Computed values

Crystal, Symmetry, measured, Method, Remark, Result
ZnInAlO4, Imma, -, PBEsol+D3(BJ), doubtful, hole effective mass (harmonic mean over directions) 1.774 mₑ
B2 cobalt aluminide, Pm-3m, Young's modulus = 300 GPa, DFT-r2SCAN, -, DOS near E_F (about ±0.2 eV) 0.362 states/eV per atom; average v_F 3.235 10⁵ m/s; G_VRH 132.6 GPa; isotropic Young's modulus in the Voigt–Reuss–Hill (VRH) scheme 326.2 GPa; elastic stiffness constant C11 330.3 GPa; elastic stiffness constant C12 137.3 GPa